Within GGA-PBEsol, Ti4W (P2_1/m) (remark: without LO-TO splitting) is found to have a highest Γ-point phonon frequency of 269 cm-1.
SrMgZn2Ge2 (P-3m1) was studied in GGA-PBEsol (remark: without LO-TO splitting), where its highest Γ-point phonon frequency equals 224 cm-1.
CaLa2Zn (P4mm) was studied in GGA-PBEsol (remark: without LO-TO splitting), where its highest Γ-point phonon frequency equals 154 cm-1.
Within GGA-PBEsol, Y3Cu2Zn4 (C2/m) (remark: without LO-TO splitting) is found to have a highest Γ-point phonon frequency of 211 cm-1.
Within MACE-MPA-0 (machine-learned potential), BaPt2Zn2 (I4/mmm) (remark: without LO-TO splitting) is found to have a highest Γ-point phonon frequency of 150 cm-1.
Hg3STe2 (Imm2) was studied in PET-MAD-S 1.6 (machine-learned potential) (remark: without LO-TO splitting), where its highest Γ-point phonon frequency equals 237 cm-1.
Co2Hf3Ge4 (C2/m) was studied in PET-OMat-S (machine-learned potential) (remark: without LO-TO splitting), where its highest Γ-point phonon frequency equals 306 cm-1.
Lu2CAt2 (P-3m1) was studied in rVV10 (remark: without LO-TO splitting), where its highest Γ-point phonon frequency equals 436 cm-1.